* AuAsF4 (space group Cmmm): PET-MAD-S 1.6 (machine-learned potential) atomic volume 16.3 Å³/atom
* MgHfTa2O8 (space group P2): PBEsol ΔHf -3.08 eV/atom
* Ru₅Rh (space group Pmm2, No. 25), uniaxial strain ε = +3% along [100]: PBE atomic volume 14.0 Å³/atom
* Ga₃AlO₆ (space group R3, No. 146), +1.5% (0001) biaxial strain: GFN1-xTB (tight binding) atomic volume 10.5 Å³/atom